Crystal & System & Method & Remark & ⁶⁷Zn NQCC (C_Q) [MHz] & Quadrupolar asymmetry \\
\hline
InGaZnO$_4$ with an amorphous structure & Zn atom (bonded to 4 O; 3.95 Å from the defect) at interstitial H (charge +1; as a hydroxyl; nearest metals Ga at 2.4 Å, In at 2.6 Å, Ga at 2.8 Å, Ga at 2.9 Å and Zn at 3.0 Å) & DFT-r2SCAN & such values missed their lab check; a learned potential made the glass; includes a lasting rearrangement of the glass & -22.6 & 0.69 \\